DFT results

DFT (r2SCAN) gives Na3AgBr3I (Cm) a lattice parameter a of 9.419 Å, a lattice parameter b of 9.338 Å, a c of 7.921 Å, a theoretical density of 3.169 g/cm^3, a nearest-neighbor distance averaged over all atoms of 2.777 Å and a ∠(a, c) of the conventional cell of 125.2 deg.
r2SCAN+rVV10 gives Si2 Te1 (Cmcm, No. 63) a lattice parameter a of 3.976 Å, a lattice parameter b of 20.38 Å, a c of 3.832 Å, a theoretical density of 3.932 g/cm^3, a nearest-neighbor distance averaged over all atoms of 2.418 Å and a min. Te–1NN distance of 2.527 Å.